When an atomically thin sheet of Br₂Ca₂CuO₂ [I4/mmm, no. 139] (N = 2 layers) is calculated with RPBE, the density of states within about 0.2 eV of the Fermi level is 0.122 states/eV per atom.
We ran PBE+rVV10L on a (110)-oriented CsCl-type CsI surface [Pm3̄m, no. 221] (9.9 Å thick layer) and found that its ionization potential is 4.9 eV. In experiments on CsI (Pm-3m), the ionisation energy is 6.45 eV (photoelectric threshold).
When the V_W⁰ defect (next to 8 Ge and 2 Si) in GeSiW [Cm, no. 8] (calculated in a cell of 36 atoms) is calculated with DFT-r2SCAN, the density of states within about 0.4 eV of the Fermi level is 0.167 states/eV per atom.
We ran PET-OMat-S (machine-learned potential) on a (100)-oriented CoNiPd surface [I4mm, no. 107] (5.3 Å thick layer) and found that its surface energy is 1.9 J/m².
When SnGe [P-6m2] is calculated with DFT-PBE, the lattice constant a is 4.373 Å, the lattice constant c is 7.211 Å, the density is 5.321 g/cm³, the mean distance to the nearest neighbour is 2.600 Å and the shortest distance between two atoms other than H is 2.518 Å.
We ran SevenNet-l3i5 (machine-learned potential) on ordered Mg₀.₅Zn₀.₅Cl₂ [Pc, no. 7] and found that its transverse speed of sound in a polycrystal is 1.347 km/s and its elastic Debye temperature is 140.1 K.
When a (100)-oriented CaNi₂P₂ surface [I4/mmm, no. 139] (5.8 Å thick layer) is calculated with DFT-PBEsol, the mean distance to the nearest neighbour is 2.337 Å, the distance between the film's outermost nuclei is 4.081 Å and the shortest distance between two atoms is 2.176 Å.
When a (100)-oriented CuPSiZr surface [P4/nmm, no. 129] (7.1 Å thick layer) is calculated with DFT-PBEsol, the surface energy is 2.0 J/m².
When an atomically thin sheet of AlIn₅S₂Se₃Te is calculated with HSE06@PBE, the calculated band gap is 2.2 eV.
We ran DFT-PBE on the Bi_Se defect (next to 2 Ge and 1 Sn) in Ge₃SSe₃Sn [Pm, no. 6] (sublattice concentration 1/12) and found that its calculated widest gap near the Fermi level is 0.337 eV and its calculated gap between filled and empty levels is 0.000 eV.
When the C_N defect (site 4 of 4) in InN₃Sc₂ [C2/m, no. 12] (8.33% C substitution) is calculated with DFT-r2SCAN, the net spin moment of the cell is 0.998 μB and the largest spin moment on one atom is 0.267 μB.
When TiSn2Se6 [R-3] is calculated with PBE+D3(BJ), the formation energy is -0.5 eV per atom.
When a (101̄0)-oriented CNTi₂ surface [R3̄m, no. 166] (3.5 Å thick layer) is calculated with DFT-PBEsol, the density of states within about 0.2 eV of the Fermi level is 0.374 states/eV per atom.
When a (112̄0)-oriented AsGa₂N surface [P3m1, no. 156] (5.4 Å thick layer) is calculated with DFT (LDA) (remark: doubtful: it includes the strain energy of another functional's geometry), the surface energy is 0.7 J/m².
We ran DFT-r2SCAN on a (010)-oriented ordered CoSi₀.₂₅Ge₀.₇₅ surface [Cm, no. 8] (3.6 Å thick layer) and found that its work function is 4.9 eV.
We ran DFT (LDA) on Al₂BiNi₄Sb [Pm, no. 6] and found that its density of states within about 0.4 eV of the Fermi level is 0.413 states/eV per atom and its energy of mixing from Ni2AlBi and Ni2AlSb in the Pmn21 structure is 9.982 meV/atom.
When a (100)-oriented AlB₂Mn₂ MAB phase surface [Cmmm, no. 65] (7.2 Å thick layer) is calculated with DFT-PBEsol, the density of states within about 0.2 eV of the Fermi level is 0.625 states/eV per atom, the spin polarisation near the Fermi level is 2.16 % and the largest spin moment on one atom is 2.383 μB.
We ran HSE06@PBE on an atomically thin sheet of ordered Sn₀.₅Ge₀.₅S [P2₁/m, no. 11] (layer number N = 1) and found that its calculated band gap is 1.5 eV.
We ran PBE+D3(BJ) on a sheet of W3MoS8 [Cm] (2 layers) (remark: doubtful) and found that its electron affinity is 3.9 eV.
We ran DFT-PBE on a (112̄0)-oriented LiNbS₃ surface [R3c, no. 161] (6.3 Å thick layer) and found that its mean distance to the nearest neighbour is 2.328 Å, its distance between the film's outermost nuclei is 5.471 Å and its shortest distance between two atoms is 2.204 Å.
When the V_Te⁰ defect (next to 6 Bi) in Bi₂GeSb₂Te₇ [P3̄m1, no. 164] (36-atom simulation cell, with respect to the elemental phases) is calculated with rev-vdW-DF2 (remark: doubtful), the formation energy is 2.0 eV.
When a (101̄0)-oriented wurtzite InP surface [P6₃mc, no. 186] (10.8 Å thick layer) is calculated with PBE+D3, the electron affinity is 4.2 eV. In experiments on InP (F-43m), the electron affinity is 4.4 eV (300 K).
We ran BLYP on the V_Au⁰ defect in As₂AuBa₂Pt [P6̄m2, no. 187] (calculated in a cell of 24 atoms) (remark: doubtful) and found that its density of states within about 0.4 eV of the Fermi level is 0.422 states/eV per atom.
We ran DFT-PBEsol on the V_Ge⁰ defect in ordered Si₀.₅Ge₀.₅ [C2/c, no. 15] (supercell of 64 atoms, under silicon-rich conditions) and found that its formation energy is 3.1 eV.